Formula; Theory; Result
AlSb/GaSb0.9375As0.0625 heterojunction, strained to GaSb (110); HSE06 with spin–orbit coupling; "conduction band discontinuity ΔEc (positive if higher in GaSb0.9375As0.0625) -0.548 eV; valence band discontinuity ΔEv (positive if higher in AlSb) -0.404 eV; calculated band gap Eg of AlSb 1.43 eV; calculated band gap Eg of GaSb0.9375As0.0625 0.481 eV"
AlN/Ga0.9375In0.0625N heterojunction, strained to GaN (0001); HSE06 with spin–orbit coupling; "conduction band discontinuity ΔEc (positive if higher in Ga0.9375In0.0625N) -1.54 eV; calculated band gap Eg of AlN 5.08 eV; calculated band gap Eg of Ga0.9375In0.0625N 2.96 eV"